DFT results

Q: What does r²SCAN+D3(BJ) give for Al2As2InP (space group I-4m2, No. 119)?
A: The hole effective mass mh* harmonically averaged over directions is 0.252 m_0.

Task: estimate the r2SCAN result for NaAg2Cl3 (space group I4/mmm).
Answer: hole effective mass mh* harmonically averaged over directions 0.758 m_0

Task: estimate the PBEsol result for CdHg2ZnS4 (space group P3m1) (remark: doubtful: the gap is so narrow that the bands may be inverted).
Answer: hole effective mass mh* harmonically averaged over directions 0.112 m_0

Task: estimate the r²SCAN+rVV10 result for Sn3PtS3Se5 (space group P3m1).
Answer: hole effective mass mh* harmonically averaged over directions 1.158 m_0

Q: What does PBEsol+D4 give for Li4Na2PSb (space group Pmm2, No. 25) (remark: doubtful: it relaxed to a cell whose proportions differ from the given one's by over 8%)?
A: The hole effective mass mh* harmonically averaged over directions is 0.368 m_0, the GH is 12.06 GPa, the isotropic Young's modulus in the Voigt–Reuss–Hill (VRH) scheme is 29.54 GPa, the Poisson's ratio (Hill) is 0.224 and the polycrystalline P-wave velocity is 3.755 km/s.

Task: estimate the PBEsol result for AgAl2AsSe2 (space group I-4m2, No. 119).
Answer: hole effective mass mh* harmonically averaged over directions 0.281 m_0, GH 22.57 GPa, isotropic Young's modulus in the Voigt–Reuss–Hill (VRH) scheme 60.67 GPa, elastic stiffness c11 105.1 GPa and elastic stiffness c12 33.32 GPa

Q: What does r2SCAN give for CdLi2S4Sn (space group I-42m, No. 121)?
A: The hole effective mass mh* harmonically averaged over directions is 0.655 m_0.

Task: estimate the WC result for Na2ScInI6 (space group R3) (remark: doubtful).
Answer: hole effective mass mh* harmonically averaged over directions 1.316 m_0

Q: What does r2SCAN give for AlO3Y (space group P2_1/m, No. 11) (remark: doubtful: two programs disagree under PBEsol)?
A: The hole effective mass mh* harmonically averaged over directions is 1.346 m_0.

Q: What does PBEsol give for Hg2Pb5S4Se3 (space group R3m, No. 160)?
A: The hole effective mass mh* harmonically averaged over directions is 0.392 m_0.

Task: estimate the r2SCAN result for AlGaIn2Te4 (space group Cm, No. 8).
Answer: hole effective mass mh* harmonically averaged over directions 0.485 m_0

Q: What does rVV10 give for BiS4Sb3Se2 (space group Cm, No. 8) (remark: doubtful: the gap is so narrow that the bands may be inverted)?
A: The hole effective mass mh* harmonically averaged over directions is 0.457 m_0.

Q: What does vdW-DF-C09 give for Li4H2O2BrCl (space group Pm) (remark: doubtful)?
A: The hole effective mass mh* harmonically averaged over directions is 0.681 m_0.

Q: What does TM give for AlGa2LaO6 (space group R-3, No. 148)?
A: The hole effective mass mh* harmonically averaged over directions is 1.622 m_0.

Task: estimate the TASK result for GaSe2Y (space group R-3m, No. 166).
Answer: hole effective mass mh* harmonically averaged over directions 0.228 m_0

Task: estimate the r2SCAN result for O3SiSr (space group P2_12_12_1, No. 19) (remark: doubtful).
Answer: hole effective mass mh* harmonically averaged over directions 3.999 m_0

Task: estimate the PBEsol result for Al2CS (space group P-4m2).
Answer: hole effective mass mh* harmonically averaged over directions 0.451 m_0, GH 66.89 GPa, isotropic Young's modulus in the Voigt–Reuss–Hill (VRH) scheme 168.8 GPa, elastic stiffness c11 246.1 GPa and elastic stiffness c12 25.81 GPa

Task: estimate the LDA result for AlAs2Ga2P (space group I-4m2, No. 119).
Answer: hole effective mass mh* harmonically averaged over directions 0.172 m_0, GH 45.74 GPa, isotropic Young's modulus in the Voigt–Reuss–Hill (VRH) scheme 115.5 GPa, elastic stiffness c11 151.1 GPa and elastic stiffness c12 32.20 GPa

Task: estimate the r2SCAN result for As6Ga7Sb (space group I-4m2, No. 119).
Answer: hole effective mass mh* harmonically averaged over directions 0.109 m_0

Task: estimate the LDA result for As2CdRb2Sr (space group P-4m2, No. 115) (remark: doubtful).
Answer: hole effective mass mh* harmonically averaged over directions 0.861 m_0

Q: What does r2SCAN give for Cu2ZnAl2Se5 (space group Cm)?
A: The hole effective mass mh* harmonically averaged over directions is 0.684 m_0.

Task: estimate the PBEsol result for CdS4Se2Zn5 (space group P3m1, No. 156).
Answer: hole effective mass mh* harmonically averaged over directions 0.335 m_0, GH 28.27 GPa, isotropic Young's modulus in the Voigt–Reuss–Hill (VRH) scheme 74.74 GPa, elastic stiffness c11 108.8 GPa and elastic stiffness c12 53.36 GPa

Task: estimate the mBJ result for Be2Cd2S3Se (space group Pmm2, No. 25) (remark: doubtful).
Answer: hole effective mass mh* harmonically averaged over directions 0.856 m_0

Q: What does r²SCAN+D3(BJ) give for InSc3SeTe5 (space group R3m, No. 160)?
A: The hole effective mass mh* harmonically averaged over directions is 0.296 m_0.